Calculated properties

- CaGa3Al (I4mm), (100) surface, 13.0 Å film: DFT (PBEsol) density of states within about 0.2 eV of the Fermi energy 0.322 states/eV per atom